First-principles data

SevenNet-0 (machine-learned potential) run on Y₈ON [P1̄], 2/2 superlattice finished: isotropic shear modulus μ (Hill approximation) = 7.69 GPa, Young's modulus (Voigt–Reuss–Hill average) = 21.70 GPa, ν_VRH = 0.411, speed of sound (longitudinal, polycrystalline) = 3.530 km/s, S-wave velocity of the polycrystalline material = 1.374 km/s, Debye temperature (elastic) = 148.9 K
MACE-MPA-0 (machine-learned potential) run on BaPtGaSnGe [Amm2], 2/2 superlattice finished: isotropic shear modulus μ (Hill approximation) = 30.35 GPa, Young's modulus (Voigt–Reuss–Hill average) = 78.40 GPa, ν_VRH = 0.292, speed of sound (longitudinal, polycrystalline) = 3.550 km/s, S-wave velocity of the polycrystalline material = 1.925 km/s, Debye temperature (elastic) = 221.5 K
MACE-MPA-0 (machine-learned potential) run on Ni₄InSb [F4̄3m] finished: isotropic shear modulus μ (Hill approximation) = 17.08 GPa, Young's modulus (Voigt–Reuss–Hill average) = 49.05 GPa, C11 = 141.8 GPa, C12 = 119.7 GPa, C44 = 22.92 GPa, maximum phonon frequency at Γ (simulation cell) = 276.0 1/cm
PET-OMat-S (machine-learned potential) run on Li₄ReWS₆ [R32], 2/2 superlattice finished: isotropic shear modulus μ (Hill approximation) = 57.67 GPa, Young's modulus (Voigt–Reuss–Hill average) = 140.3 GPa, ν_VRH = 0.217, speed of sound (longitudinal, polycrystalline) = 5.439 km/s, S-wave velocity of the polycrystalline material = 3.270 km/s, Debye temperature (elastic) = 435.2 K
PET-OMat-S (machine-learned potential) run on WRh [Pmma] finished: isotropic shear modulus μ (Hill approximation) = 133.7 GPa, Young's modulus (Voigt–Reuss–Hill average) = 345.0 GPa, maximum phonon frequency at Γ (simulation cell) = 209.0 1/cm, ν_VRH = 0.290, speed of sound (longitudinal, polycrystalline) = 5.325 km/s, S-wave velocity of the polycrystalline material = 2.896 km/s
PET-MAD-S 1.6+D3(BJ) (machine-learned potential) run on Ca₂CdZnSe₄ [Pmm2] finished: isotropic shear modulus μ (Hill approximation) = 8.69 GPa, Young's modulus (Voigt–Reuss–Hill average) = 24.47 GPa, ν_VRH = 0.408, speed of sound (longitudinal, polycrystalline) = 3.740 km/s, S-wave velocity of the polycrystalline material = 1.472 km/s, Debye temperature (elastic) = 160.4 K
PET-OMat-S (machine-learned potential) run on K₂Au₄AsP [Pc], 2/2 superlattice (remark: doubtful: it relaxed to a cell whose proportions differ from the given one's by over 8%) finished: isotropic shear modulus μ (Hill approximation) = 4.81 GPa, Young's modulus (Voigt–Reuss–Hill average) = 13.54 GPa, ν_VRH = 0.407, speed of sound (longitudinal, polycrystalline) = 2.244 km/s, S-wave velocity of the polycrystalline material = 0.890 km/s, Debye temperature (elastic) = 93.42 K
LDA run on LiSePS [Pm] finished: isotropic shear modulus μ (Hill approximation) = 27.89 GPa, Young's modulus (Voigt–Reuss–Hill average) = 68.48 GPa, maximum phonon frequency at Γ (simulation cell) = 509.8 1/cm, ν_VRH = 0.228, speed of sound (longitudinal, polycrystalline) = 4.773 km/s, S-wave velocity of the polycrystalline material = 2.835 km/s
SevenNet-l3i5 (machine-learned potential) run on Cu₃FeS₄ [P4̄3m] finished: isotropic shear modulus μ (Hill approximation) = 11.38 GPa, Young's modulus (Voigt–Reuss–Hill average) = 30.69 GPa, C11 = 52.08 GPa, C12 = 24.39 GPa, C44 = 9.98 GPa, maximum phonon frequency at Γ (simulation cell) = 391.3 1/cm
MACE-MPA-0 (machine-learned potential) run on Ga₄AsPSb₂ [R3̄m], 2/2 superlattice finished: isotropic shear modulus μ (Hill approximation) = 24.53 GPa, Young's modulus (Voigt–Reuss–Hill average) = 63.89 GPa, C11 = 90.62 GPa, C12 = 38.08 GPa, C13 = 41.37 GPa, C33 = 66.64 GPa
PET-OMAD-S (machine-learned potential) run on WPd₂Cd [R3̄m] finished: isotropic shear modulus μ (Hill approximation) = 40.68 GPa, Young's modulus (Voigt–Reuss–Hill average) = 113.3 GPa, C11 = 242.7 GPa, C12 = 173.4 GPa, C13 = 119.0 GPa, C33 = 283.0 GPa
PET-OMAD-S (machine-learned potential) run on Ca4Pt4ZnCd [Pmmm], 1 + 1 superlattice finished: isotropic shear modulus μ (Hill approximation) = 32.34 GPa, Young's modulus (Voigt–Reuss–Hill average) = 85.87 GPa, ν_VRH = 0.328, speed of sound (longitudinal, polycrystalline) = 3.788 km/s, S-wave velocity of the polycrystalline material = 1.918 km/s, Debye temperature (elastic) = 231.5 K
SevenNet-0 (machine-learned potential) run on FePtMn₂Co₂Ni₂ [Amm2], 1/1 superlattice finished: isotropic shear modulus μ (Hill approximation) = 55.87 GPa, Young's modulus (Voigt–Reuss–Hill average) = 144.1 GPa, maximum phonon frequency at Γ (simulation cell) = 247.5 1/cm, ν_VRH = 0.290, speed of sound (longitudinal, polycrystalline) = 4.211 km/s, S-wave velocity of the polycrystalline material = 2.291 km/s
GGA-PBEsol run on VSnO₄ [P4̄2₁m], 2/2 superlattice finished: isotropic shear modulus μ (Hill approximation) = 100.7 GPa, Young's modulus (Voigt–Reuss–Hill average) = 261.5 GPa, largest local spin magnetic moment μ_spin = 0.853 Bohr magnetons, ν_VRH = 0.299, speed of sound (longitudinal, polycrystalline) = 7.686 km/s, S-wave velocity of the polycrystalline material = 4.119 km/s
PET-OMat-S (machine-learned potential) run on Ca₂MoWO₈ [P2/c], 2/2 superlattice finished: isotropic shear modulus μ (Hill approximation) = 27.42 GPa, Young's modulus (Voigt–Reuss–Hill average) = 73.15 GPa, ν_VRH = 0.334, speed of sound (longitudinal, polycrystalline) = 4.691 km/s, S-wave velocity of the polycrystalline material = 2.342 km/s, Debye temperature (elastic) = 328.5 K
MACE-MPA-0 (machine-learned potential) run on Rh₂AlIn [Fm3̄m], 1/1 superlattice finished: isotropic shear modulus μ (Hill approximation) = 60.71 GPa, Young's modulus (Voigt–Reuss–Hill average) = 162.3 GPa, ν_VRH = 0.337, speed of sound (longitudinal, polycrystalline) = 5.121 km/s, S-wave velocity of the polycrystalline material = 2.541 km/s, Debye temperature (elastic) = 341.6 K
LDA run on Zn2C [Fm-3m] finished: isotropic shear modulus μ (Hill approximation) = 92.89 GPa, Young's modulus (Voigt–Reuss–Hill average) = 235.0 GPa, C11 = 339.8 GPa, C12 = 79.87 GPa, C44 = 74.00 GPa, ν_VRH = 0.265
SevenNet-0 (machine-learned potential) run on Nb₂Fe [I4/mmm] (remark: doubtful: it relaxed to a cell whose proportions differ from the given one's by over 8%) finished: isotropic shear modulus μ (Hill approximation) = 35.88 GPa, Young's modulus (Voigt–Reuss–Hill average) = 101.9 GPa, C11 = 264.5 GPa, C12 = 169.2 GPa, C13 = 197.9 GPa, C33 = 269.8 GPa
PET-MAD-S 1.6 (machine-learned potential) run on VPd₂ [Immm] finished: isotropic shear modulus μ (Hill approximation) = 78.69 GPa, Young's modulus (Voigt–Reuss–Hill average) = 206.7 GPa, ν_VRH = 0.313, speed of sound (longitudinal, polycrystalline) = 5.283 km/s, S-wave velocity of the polycrystalline material = 2.756 km/s, Debye temperature (elastic) = 380.1 K
PET-OMat-S (machine-learned potential) run on Ca₄Zn₂Al [R3̄m] finished: isotropic shear modulus μ (Hill approximation) = 13.53 GPa, Young's modulus (Voigt–Reuss–Hill average) = 34.42 GPa, C11 = 43.71 GPa, C12 = 22.96 GPa, C13 = 11.17 GPa, C33 = 49.05 GPa
MEAM (force field) run on Fe3Co [Pmmn] finished: isotropic shear modulus μ (Hill approximation) = 26.75 GPa, Young's modulus (Voigt–Reuss–Hill average) = 76.91 GPa, maximum phonon frequency at Γ (simulation cell) = 282.7 1/cm, ν_VRH = 0.438, speed of sound (longitudinal, polycrystalline) = 5.469 km/s, S-wave velocity of the polycrystalline material = 1.820 km/s
PET-MAD-S 1.6 (machine-learned potential) run on In₄TeS [Cm], 1/1 superlattice finished: isotropic shear modulus μ (Hill approximation) = 15.61 GPa, Young's modulus (Voigt–Reuss–Hill average) = 40.44 GPa, maximum phonon frequency at Γ (simulation cell) = 209.3 1/cm, ν_VRH = 0.295, speed of sound (longitudinal, polycrystalline) = 2.965 km/s, S-wave velocity of the polycrystalline material = 1.599 km/s
PET-MAD-S 1.6 (machine-learned potential) run on TaTiW₂ [Pmmm], 3/3 superlattice finished: isotropic shear modulus μ (Hill approximation) = 37.94 GPa, Young's modulus (Voigt–Reuss–Hill average) = 106.8 GPa, ν_VRH = 0.408, speed of sound (longitudinal, polycrystalline) = 4.021 km/s, S-wave velocity of the polycrystalline material = 1.588 km/s, Debye temperature (elastic) = 210.6 K
PET-OMat-S (machine-learned potential) run on Nb₂AlGa [P2/c], 2/2 superlattice finished: isotropic shear modulus μ (Hill approximation) = 68.38 GPa, Young's modulus (Voigt–Reuss–Hill average) = 176.7 GPa, ν_VRH = 0.292, speed of sound (longitudinal, polycrystalline) = 5.811 km/s, S-wave velocity of the polycrystalline material = 3.150 km/s, Debye temperature (elastic) = 406.8 K